Formula  Symmetry  Method  Remark  ΔH_mix relative to NbRuSi (P6̄2m) and NbCoSi (P6̄2m) [meV/atom]
Nb₃CoRu₂Si₃  Amm2  RPA@PBEsol  doubtful: it includes the strain energy of another functional's geometry  10.46